First-principles data

According to harmonic transition-state theory on rev-vdW-DF2, CH3N(CH)CH2CH2N(CH3)CH3(a) → CH3N(CH3)CH2CH2NCH3(a) + CH(a) at the Al-terminated Ni2Al3(10-11) surface (remark: this method missed its lab check on barriers) has a log10 k_f(200 °C) in s⁻¹ of 5.7, a log10 k_f(300 °C) in s⁻¹ of 7.1, a log10 k_f(400 °C) in s⁻¹ of 8.1 and a log10 of the reverse reaction rate per site in s⁻¹ at unit coverages and 300 °C of -8.6.

At the r²SCAN on HSE06 geometries level, Ta on Zr's site next to Y on Zr's site in monoclinic ZrO2 [P21/c] (charge -1, spin 1/2, about C1 symmetry, nucleus: O with 1 Zr at 2.01 Å, 1 Ta at 2.03 Å and 1 Y at 2.29 Å, 2.03 Å from the atom with the most spin) shows a C_Q(¹⁷O) of -1.62 MHz and a ∫(ρ↑ − ρ↓) dV over the atom's Voronoi cell of 0.030 electrons.

At the r2SCAN level, a Zn atom (bonded to 4 O; 3.89 Å from the defect) at an O vacancy with one H 2.1 Å away (charge -1; as H on metal; the missing O was bonded to 2 Ga and 1 Zn; the metals nearest to the vacant site are Ga at 1.4 Å, Ga at 1.4 Å, Zn at 2.1 Å, In at 3.1 Å and Zn at 3.1 Å) in non-crystalline In–Ga–Zn oxide with [In]:[Ga]:[Zn] = 1:1:2 (remark: not checked against measurements; a learned potential made the glass; metals trap two of the electrons, and in HSE06 such forms are almost never as stable as charge +1; without the cell's charged background, about 0.2 eV higher per unit of positive charge; with the core hole its sign may differ) shows an initial-state Zn 1s core-level shift (CLS) from the mean Zn binding energy in the defect-free film of -0.19 eV and an initial-state contribution to the Zn 1s binding energy shift, referenced to the same atom with no defect present of 0.05 eV.

At the harmonic transition-state theory on r²SCAN+rVV10//rev-vdW-DF2 level, the reaction RhCl(CO)2* + O* → RhCl(CO)* + CO2* on Rh(211) precovered with 7.5 O per nm² (1.07 nm² cell) (remark: the same calculation in rev-vdW-DF2 missed its lab check on clean surfaces' barriers; the layer rearranges into a higher form than its reference, and a lower one may exist; the barrier may be too high, as the path starts above the reactants' lowest state; the barrier may be too low, as DFT didn't follow the whole path; the slab's lower magnetic state isn't used; may be too fast, as any rise to the separated fragments isn't counted) shows a lg(k_f/s⁻¹) at 200 °C, site-normalised, unit coverages of -5.1, a lg(k_f/s⁻¹) at 300 °C, site-normalised, unit coverages of -1.9 and a lg(k_f/s⁻¹) at 400 °C, site-normalised, unit coverages of 0.4.

According to optB88-vdW//rev-vdW-DF2, NH adsorbed on (110)-oriented, Al/Ni-terminated NiAl after prior adsorption of 5.3 Al(CH3) per nm² (0.94 nm² cell) (remark: the same calculation in rev-vdW-DF2 missed its lab check on clean surfaces; an adsorbed state may be short-lived) has a formation energy with NH3(g) and H2(g) as reference states of -0.06 eV and a change in adsorbate binding energy from the clean surface (positive = weakened, negative = strengthened) of 0.36 eV.

At the PBEsol level, the band of the symmetric N-C stretch of CH3 bonded to N (mixed with the rock of CH3 bonded to N; Si-N stretch of N bonded to two C and Si; the higher in wavenumber of 2 such; one mode per cell) at the reacting site after the step Hf-O-H* + SiH(NMe2)3 → Hf-O-SiH(NMe2)2* + HNMe2 (earlier: HfCl4 binds at O-H and loses Cl as HCl, then H2O replaces the grafted group's Cl with OH, releasing HCl (three times)) on α-cristobalite SiO2(101) with 4.9 single silanols per nm² (1.6 nm² cell) (remark: the product may have lower forms) shows a mean bond length ⟨r⟩ of the stretching bonds of 1.448 Å.

According to ωB97M-V//r²SCAN+rVV10, adsorbed MoF6 on clean MgO(100) (coverage 0.71 per nm², intact) (remark: not checked against measurements; a bond of the surface opens) has an adsorption energy E_ads (negative = exothermic) of -2.20 eV.

According to HSE06, P vacancy (V_P) near the heterojunction of pseudomorphic In0.5Ga0.5P with GaAs(001) (3.5 Å into the In0.5Ga0.5P from interface 1, at a site bonded to 2 Ga + 2 In) (remark: one site in one model; this method missed its lab check) has a 0/-1 CTL relative to the In0.5Ga0.5P VBM of 1.20 eV and a trap level (0/-1) below E_C of In0.5Ga0.5P of 0.56 eV.

At the DD-RSH-CAM level, a Rh atom occupying a Ga lattice site (Rh_Ga) in Ga7AlAs8 [F-43m, no. 216] (an ordered alloy, on the 4a site with 4 As neighbours at a mean 2.46 Å) shows a nearest-neighbor Rh-As distance (charge state -1) of 2.35 Å, a Rh off-site displacement, q = -1 of 0.11 Å, a nearest-neighbor Rh-As distance (charge state -2) of 2.41 Å and a Rh off-site displacement, q = -2 of 0.15 Å.

According to r2SCAN, an In atom (bonded to 5 O; 2.74 Å from the defect) at interstitial H (charge +1; as a hydroxyl; nearest metals Zn at 2.4 Å, In at 2.6 Å, In at 2.7 Å, In at 2.8 Å and In at 3.4 Å) in non-crystalline In–Ga–Zn oxide with [In]:[Ga]:[Zn] = 3:1:1 (remark: not checked against measurements; a learned potential made the glass; without the cell's charged background, about 0.2 eV higher per unit of positive charge; with the core hole its sign may differ) has an initial-state In 1s core-level shift (CLS) from the mean In binding energy in the defect-free film of 0.39 eV and an initial-state contribution to the In 1s binding energy shift, referenced to the same atom with no defect present of 0.11 eV.

According to r²SCAN with half a core hole, an O atom (neighbours Zn at 1.82 Å (which has 3 O), Zn at 1.86 Å (4 O), Zn at 1.97 Å (4 O); 3.28 Å from the defect) at an O vacancy (charge 0; the missing O was bonded to 2 Ga and 2 Zn; nearest metals Ga at 1.4 Å, Ga at 1.6 Å, Zn at 2.3 Å, Zn at 2.8 Å and Zn at 2.9 Å) in amorphous Ga-Zn mixed oxide with a molar Ga-to-Zn ratio of 1:1 (remark: such values missed their lab check; a learned potential made the glass) has a change in oxygen K-edge X-ray absorption onset energy from that of the same atom without the defect of -0.58 eV and a change in oxygen K-edge X-ray absorption centroid energy from that of the same atom without the defect of 0.08 eV.

At the r²SCAN with HSE06 band edges level, interstitial Ti (Ti_i) in hafnon (hafnium(IV) silicate) (in the growth that favours it most, with chemical potentials relative to the elements of -1.25 eV for Ti) (remark: a lower state may be missing; not checked against measurements) shows a formation energy at the VBM for charge state -4 of 32.19 eV and a ΔH_f (E_F = E_VBM + E_g/2) of 3.44 eV.

According to rev-vdW-DF2, N2O adsorbed on Mo(110) precovered with 8.9 Cl per nm² (1.12 nm² cell) (remark: a rough estimate, and no saddle) has an E_pen through the adlayer (relative to the gas phase) of 0.46 eV.

According to collision-limit rate theory on PBE0-D3(BJ)//ωB97X-D3(BJ), the formation of Ru(N(CH3)2)Cl(CO)3 and SiH3Cl from RuCl2(CO)3 and SiH3N(CH3)2 by gas-phase ligand exchange (remark: not checked against measurements; no saddle was found, and the real rate may be far lower; the pair may be trapped as a complex) has an upper bound on log10 k_HPL at 100 °C (k in cm³/molecule/s) of -10.2, an upper bound on log10 k_HPL at 200 °C (k in cm³/molecule/s) of -10.3, an upper bound on log10 k_HPL at 300 °C (k in cm³/molecule/s) of -10.4 and an upper bound on log10 k_HPL at 400 °C (k in cm³/molecule/s) of -10.4.

At the r²SCAN+rVV10 level, an antipolar Pbca HfO2 (010) slab in vacuum (6 cation layers) (indexed on a 10.0 × 5.2 × 5.0 Å cell, with 2 × (O replaced by NH) on each face per 50 Å² cell) (remark: not checked against measurements; sensitive to the arrangement of H) shows an absolute difference in E_vac between the top and bottom surfaces of 0.00 eV.

According to HSE06, a C atom occupying a P lattice site next to antisite P on the In sublattice (C_P–P_In) in zinc-blende indium monophosphide (in its lowest form at each charge) has a formation enthalpy change ΔH_f of the defect (q = +1, E_F = E_VBM) at -1.5% hydrostatic volumetric strain of -280 meV, a formation enthalpy change ΔH_f of the defect (q = +1, E_F = E_VBM) at +1.5% hydrostatic volumetric strain of 266 meV, a formation energy relative to the unstrained crystal at -2% biaxial strain in the (001) plane, most stable orientation, defect charge +1, Fermi energy at the valence band edge of -277 meV, a formation energy relative to the unstrained crystal at +2% biaxial strain in the (001) plane, most stable orientation, defect charge +1, Fermi energy at the valence band edge of 452 meV, a formation energy at -1% strain under [110] uniaxial stress relative to the unstrained crystal, charge state +1, energetically most favourable orientation, Fermi level at the valence band maximum of -44 meV and a formation energy at +1% strain under [110] uniaxial stress relative to the unstrained crystal, charge state +1, energetically most favourable orientation, Fermi level at the valence band maximum of 105 meV.

According to r²SCAN+rVV10, Eu-doped polar orthorhombic Hf0.5Zr0.5O2 (Pca2₁) with Eu on 6.25% of cation sites and charge-compensating vacancies on 1.56% of O sites (stress-free, one quasi-random Hf15Zr15Eu2O63 cell, uniform polarization reversal with oxygen crossing the cation planes, through Pbcm) (remark: 4f levels left out) has a V_TS per cation of 33.26 Å^3 and a computed band gap (at the transition state) of 3.9 eV.

According to r²SCAN ΔSCF on r²SCAN+rVV10 geometries, a Cl atom (bonded to Si of the surface) of reacted Cl2 (split into Cl (on Ge) and Cl (on Si)) on Si0.5Ge0.5(100), with OH on each dimer's Si and H on its Ge, on alternate sides of the row (coverage 0.82 per nm²) (remark: not checked against measurements; one random arrangement of the alloy; other products may be lower) has a Cl 2p3/2 core-level shift (CLS) from Cl bonded to Cl in the free Cl2 molecule of -4.25 eV, an initial-state Cl 2p3/2 CLS vs Cl bonded to Cl in Cl2(g) of -1.78 eV and a final-state contribution ΔE_final to the Cl 2p3/2 BE shift from Cl bonded to a neighboring Cl in gaseous Cl2 of -2.47 eV.

At the DD-PBE0 on HSE06 geometries level, an Al atom occupying an Y lattice site (Al_Y) in cubic yttrium sesquioxide [Ia-3, no. 206] (charge +2, spin 1, on the Y site with 6 O at a mean 2.28 Å, about C2 symmetry, nucleus: O with 3 Y at 2.24 to 2.34 Å, with the most spin, mean of 2 alike) shows an isotropic part of the ¹⁷O hyperfine tensor of -21.4 MHz, a ¹⁷O dipolar hyperfine coupling T (A∥ = a_iso + 2T) of -61.3 MHz, a C_Q(¹⁷O) of -14.9 MHz and a ∫(ρ↑ − ρ↓) dV over the atom's Voronoi cell of 0.830 electrons.

At the r2SCAN level, Mo_i in amorphous HfAl2O5 (charge +5, Fermi level at mid-gap, mean over cells' lowest sites) (remark: not checked against measurements; a learned potential made the glass) shows an E_sol (ref. free Mo atom) of -2.44 eV.

According to HSE06, a C atom occupying a N lattice site next to a C atom occupying a N lattice site (C_N–C_N) in boron nitride (BN) [F-43m, no. 216] (charge -1, spin 1/2, about C2v symmetry) has a sum of B atomic spin populations of 0.28 electrons, a sum of C atomic spin populations of 0.50 electrons and a sum of N atomic spin populations of 0.22 electrons.

At the PBEsol on r²SCAN geometries level, an extra Sn atom in amorphous MoN (relaxed from the largest voids, mean over sites) (remark: not checked against measurements; a learned potential made the glass) shows a solution energy relative to bulk Sn of 1.08 eV.

According to rev-vdW-DF2, the sublimation Os2(C5H4Me)2(CO)4(s) → Os2(C5H4Me)2(CO)4(g) (molecular crystal, space group P21/c, 2 formula units per primitive cell, hypothetical packing copied from the Ru analogue) (remark: this method missed its lab check on differences between like compounds) has a ZPE(gas) − ZPE(crystal) of -3.2 kJ/mol.

According to r²SCAN+rVV10//rev-vdW-DF2, the reaction AlH3(N(CH3)3)* → AlH3* + N(CH3)3* on Al-terminated θ-CuAl2(001) precovered with 6.2 I per nm² (1.46 nm² cell) (remark: the same calculation in rev-vdW-DF2 missed its lab check on clean surfaces' barriers; the surface itself rearranges; any barrier to entering the layer is left out; no saddle, and the path may rise further) has an E_max(proposed path) − E(gas-phase reactant) of -0.43 eV.